amorphous SiO2 with 4.1 OH per nm², band of the bend of OH bonded to Si (mixed with the motion of the slab's own bonds; the 3rd highest in wavenumber of 3 such; one mode per cell) at the reacting site before the step O-H* + O-Hf(OH)3* → (O)2Hf(OH)2* + H2O (earlier: HfCl4 binds at O-H and loses Cl as HCl, then H2O replaces the grafted group's Cl with OH, releasing HCl (three times)), 1.5 nm² cell; rev-vdW-DF2 (remark: not checked against measurements; one small patch, and a learned potential made the glass); infrared intensity (per cell, field normal to the surface) 51 km/mol